According to DFT (r2SCAN), foordite tin niobate (-3.6% uniaxial deformation along [100], cell otherwise fixed) has a mean nearest-neighbour distance of 1.902 Å, a shortest O–X distance (X in the first shell) of 1.833 Å and a maximum first-shell bond length around oxygen of 2.222 Å.

According to DFT (r2SCAN), PdHf in P4/nmm, no. 129 (remark: doubtful) has a mean nearest-neighbour distance of 2.749 Å.

According to DFT (r2SCAN), Bi₇AlGa₆ in R3m, no. 160 (with the lattice vectors of Ga₆AlSb₇) has a mean nearest-neighbour distance of 2.658 Å and a mean distance d_avg of the 4 nearest atoms from the Bi site of 2.659 Å.

According to DFT (r2SCAN), AuSr₂ in Fm-3m, no. 225 (with the lattice vectors of Sr₂Ir) has a mean nearest-neighbour distance of 3.129 Å and a mean distance d_avg of the 8 nearest atoms from the Au site of 3.129 Å.

According to DFT (r2SCAN), GaV in Cmcm, no. 63 (with the lattice vectors of TaGa) has a mean nearest-neighbour distance of 2.525 Å and a mean distance d_avg of the 11 nearest atoms from the V site of 2.880 Å.

According to DFT (r2SCAN), AuCu3 in P63/mmc (on the lattice of PdCu3) has a mean nearest-neighbour distance of 2.534 Å and a mean distance d_avg of the 12 nearest atoms from the Au site of 2.612 Å.

According to DFT (r2SCAN), ZnNa₃F₆ in R3, no. 146 (with the lattice vectors of Na₃HgF₆) has a mean nearest-neighbour distance of 2.084 Å and a mean distance d_avg of the 6 nearest atoms from the Zn site of 1.973 Å.

At the DFT (r2SCAN) level, powellite (calcium molybdate) (+2% uniaxial deformation along [001], cell otherwise fixed) shows a mean nearest-neighbour distance of 1.893 Å, a shortest O–X distance (X in the first shell) of 1.777 Å and a maximum first-shell bond length around oxygen of 1.777 Å.

According to DFT (r2SCAN), YLaCd₄ in F-43m, no. 216 (with the lattice vectors of Mg₄LaY) has a mean nearest-neighbour distance of 3.239 Å and a mean distance d_avg of the 6 nearest atoms from the Cd site of 3.065 Å.

According to r2SCAN+rVV10, CdZnTe2 in P3m1 (on the lattice of PbZnTe2) has a mean nearest-neighbour distance of 2.649 Å and a mean distance d_avg of the 4 nearest atoms from the Cd site of 2.952 Å.

According to DFT (r2SCAN), CuCo₂Nb in Fm-3m, no. 225 (with the lattice vectors of NbCo₂Al) has a mean nearest-neighbour distance of 2.570 Å and a mean distance d_avg of the 8 nearest atoms from the Cu site of 2.570 Å.

At the hybrid DFT (HSE06) level, zinc-blende indium(III) phosphide (strained +5.4% in shear between [001] and [110]) shows a mean nearest-neighbour distance of 2.535 Å, a shortest In–X distance (X in the first shell) of 2.535 Å and a maximum first-shell bond length around indium of 2.580 Å.